First-principles data

CSi3 [Pm, No. 6], O_i⁰ defect, in the carbon-rich limit, using a cell of 24 atoms by GGA-PBEsol -> formation energy -3.28 eV
Hg4TeS3 [P-43m, No. 215], V_Te⁰ defect, pure-element reservoirs, 32-atom supercell by LDA (remark: doubtful: it includes the strain energy of another functional's geometry) -> formation energy 2.04 eV
CdBeSi2P4 [I-4, No. 82], Si_Be⁰ defect, pure-element reservoirs, 32-atom supercell by GGA-PBE -> formation energy 2.08 eV
YSc2In2N5 [R3m], neutral N vacancy (site 5 of 5), 30-atom cell, from the pure elements by r²SCAN (remark: doubtful) -> formation energy 3.01 eV
CuH2AsO4 [Pna21, No. 33], V_O⁰ defect (site 1 of 4), pure-element reservoirs, 32-atom supercell by PBE+D3(BJ) (remark: doubtful: it includes the strain energy of another functional's geometry) -> formation energy 1.14 eV
α-Si3N4, V_Si⁰ defect (site 2 of 2), in the nitrogen-rich limit, using a cell of 28 atoms by GGA-PBEsol (remark: doubtful: it includes the strain energy of another functional's geometry) -> formation energy 9.00 eV
CsKHCl [P4mm], neutral H vacancy, 32-atom cell, from the pure elements by r²SCAN -> formation energy 0.82 eV
rock salt ScP, V_P⁰ defect, in the scandium-rich limit, using a cell of 32 atoms by PET-OMat-S (machine-learned potential) -> formation energy -0.34 eV
Cd5Se4Te [Cm, No. 8], V_Se⁰ defect (site 4 of 4), pure-element reservoirs, 30-atom supercell by GGA-PBE -> formation energy 2.61 eV
theta-Al2O3, V_O⁰ defect (site 2 of 3), in the aluminum-rich limit, using a cell of 30 atoms by SevenNet-l3i5 (machine-learned potential) -> formation energy 1.70 eV
SnHfSSe3 [P3m1, No. 156], V_Se⁰ defect (site 3 of 3), pure-element reservoirs, 24-atom supercell by PBE+D3(BJ) -> formation energy 3.74 eV
Al5Cu4Ir [P4/m, No. 83], V_Cu⁰ defect, pure-element reservoirs, 30-atom supercell by vdW-DF-cx (remark: doubtful: it includes the strain energy of another functional's geometry) -> formation energy 0.24 eV
MgScGaO4 [Imma], neutral Ga vacancy, 28-atom cell, from the pure elements by r²SCAN -> formation energy 9.25 eV
AlIn5Sb6 [Pmm2, No. 25], V_In⁰ defect (site 3 of 3), pure-element reservoirs, 24-atom supercell by PBE+D3 (remark: doubtful: it includes the strain energy of another functional's geometry) -> formation energy 1.80 eV
MoSeTe [P-6m2], neutral Se-on-Mo antisite (next to 6 Se), 24-atom cell, from the pure elements by r2SCAN+rVV10 (remark: doubtful: it includes the strain energy of another functional's geometry) -> formation energy 4.70 eV
In4CuAg [I422, No. 97], V_Ag⁰ defect, pure-element reservoirs, 24-atom supercell by GGA-PBEsol -> formation energy 0.45 eV
HfZrN2 [P-3m1], neutral Hf vacancy, 32-atom cell, from the pure elements by vdW-DF-C09 (remark: doubtful: it includes the strain energy of another functional's geometry) -> formation energy 4.68 eV
PbAg [Pm-3m, No. 221], V_Ag⁰ defect, in the silver-rich limit, using a cell of 32 atoms by LDA (remark: doubtful: it includes the strain energy of another functional's geometry) -> formation energy 0.21 eV
Al2NP [R3m], neutral N interstitial, under -1.5% of biaxial strain in the (0001) plane (on the ordered crystal's own axes), 28-atom cell, from the pure elements by SevenNet-0 (machine-learned potential) -> formation energy 0.17 eV
HfMoCN [P3m1], neutral Mo vacancy, 36-atom cell, from the pure elements by SevenNet-l3i5 (machine-learned potential) -> formation energy 3.55 eV
Ba2HfZrO6 [P4/mmm], neutral O vacancy (next to 2 Hf), 30-atom cell, from the pure elements by MACE-MPA-0 (machine-learned potential) -> formation energy 6.41 eV
SnPb3S4 [P4/mmm, No. 123], S_Sn⁰ defect, pure-element reservoirs, 32-atom supercell by GGA-PBEsol -> formation energy 3.03 eV
NiPtMg4Li2 [R-3m, No. 166], Pt_Mg⁰ defect (next to 4 Li, 1 Ni and 3 Pt), pure-element reservoirs, 32-atom supercell by LDA (remark: doubtful: it includes the strain energy of another functional's geometry) -> formation energy -0.16 eV
MoNbZr2N4 [Pmm2, No. 25], V_Nb⁰ defect, pure-element reservoirs, 32-atom supercell by GGA-PBE (remark: doubtful: it includes the strain energy of another functional's geometry) -> formation energy 0.56 eV